DFT results

Formula, System, Functional, Remark, I-Ti bond distance [Å], Iodine–iridium bond distance to the surface [Å], Height above the topmost non-hydrogen atom of the adsorbate-free surface [Å]
bare Ir(111), "I atom (bonded to Ti, and to Ir of the surface) of intact adsorbed TiI4, coverage 0.98 per nm²", r2SCAN+rVV10, "partly dissociated, with a bond stretched by over 18%; at best metastable, as a reacted form is lower", 2.75, 2.76, 2.8